We ran r²SCAN (CP2K, on a learned potential's structure) on the Si jump along O-Si⁴⁺-O around site 18 (Si-O-Si bond angles of 144° and 154°) in Si(001)/SiO₂ interface model A strained by +0.1% and found that its migration barrier is 1.77 eV. When B migration along O-Si⁴⁺-O in a-SiO₂ (model B, around site 60, Si-O-Si angles 130° and 141°) is calculated with HSE06, the migration barrier is 3.97 eV. When an atom of sulfur jumping across site 26 along the 138° Si(III)–O–Si(IV) linkage at the interface of silicon (110) with SiO₂ (model B) is calculated with r²SCAN (VASP, relaxed, arrangements: 3, cutoff ev: 600, force limit: 0.015, mesh: 3), the migration barrier is 0.22 eV. We ran r²SCAN (VASP, relaxed, arrangements: 3, test path: True) on the Na jump between two O neighbors of Si⁴⁺ in amorphous SiO₂ (structure A, around site 40, Si-O-Si = 128° and 128°) and found that its migration barrier is 0.81 eV. We ran HSE06 (CP2K, on relaxed structures, force limit: 0.06, spin orbit: False, test path: True) on gallium diffusing via Si⁰–Si³⁺–O at the SiO₂/Si(110) interface (model A, entry 34, Si–Si bond length 2.42 Å, Si–O–Si bond angle 143°) and found that its migration barrier is 1.67 eV.